DFT results

As measured, CuAl (C2/m) has a formation enthalpy of -9.8 kcal/mol, or -0.212 eV/atom (298 K). At the r2SCAN level, CuAl (#19) shows a formation energy of -0.1 eV/atom. According to r²SCAN+rVV10, Rb2CeCuCl8 (#2) has a formation energy of -1.9 eV/atom. According to r²SCAN+U+rVV10, NaIn2TiI6 (#1) has a formation energy of -0.8 eV/atom. According to r2SCAN, V8Zn2C3N3 (#164) has a formation energy of -0.8 eV/atom. According to r2SCAN, CoNiGe4 (R-3m) has a formation energy of -0.1 eV/atom. At the r2SCAN level, Rh2CuB (#63) shows a formation energy of -0.3 eV/atom. At the r2SCAN level, Sc3HfCo4 (#47) shows a formation energy of -0.3 eV/atom. According to r²SCAN+rVV10, Cs2TlGe2I7 (C2/m) has a formation energy of -0.8 eV/atom. According to r2SCAN, TiCoPt (Cmcm) has a formation energy of -0.6 eV/atom. According to r2SCAN, Ba6Ag5Au (#65) has a formation energy of -0.3 eV/atom. At the r2SCAN level, Nb5Pt4Zn (P4/mmm) shows a formation energy of -0.6 eV/atom. At the r²SCAN+rVV10 level, ordered Rb0.5Na2.5P (#71) shows a formation energy of -0.4 eV/atom.